compound  symmetry  theory  result
tetragonal TiNb2O3  P4/mmm, No. 123  r2SCAN  calculated bandgap 0.0 eV
rhombohedral S2O2Cl5  R3, No. 146  r2SCAN+D4  calculated lowest direct bandgap 2.71 eV